Mn2Pd3 [I4/mmm] was studied in revTPSS, where its volume equals 14.2 Å³ per atom.